First-principles data

compound & space group & theory & result \\
\hline
Ca$_{3}$SbN & P6$_{3}$/mmc, #194 & HSE06 & computed smallest direct band-gap energy E$_{g}$,dir 1.73 eV; mass density 3.63 g/cc; decomposition energy ΔE$_{d}$ (compound minus competing phases) 23 meV per atom \\
LiTlHgO3 & C2/m & HSE06 & computed smallest direct band-gap energy E$_{g}$,dir 1.19 eV \\
Ba3Ti3O6(BO3)2 & P31m & HSE06 & computed smallest direct band-gap energy E$_{g}$,dir 4.58 eV \\
Y$_{2}$Ti$_{3}$MoO$_{12}$ & P$\bar{1}$, #2 & HSE06 & computed smallest direct band-gap energy E$_{g}$,dir 3.98 eV \\
Zn$_{2}$SbBF$_{4}$ & P2$_{1}$2$_{1}$2$_{1}$, #19 & HSE06 & computed smallest direct band-gap energy E$_{g}$,dir 3.59 eV \\
K$_{2}$CoH$_{5}$ & P4/mmm, #123 & GGA-PBE & computed smallest direct band-gap energy E$_{g}$,dir 0.30 eV \\
S$_{3}$O$_{8}$ & P1, #1 & HSE06 & computed smallest direct band-gap energy E$_{g}$,dir 6.52 eV \\
NaSrYWO$_{6}$ & F$\bar{4}$3m, #216 & HSE06 & computed smallest direct band-gap energy E$_{g}$,dir 3.98 eV \\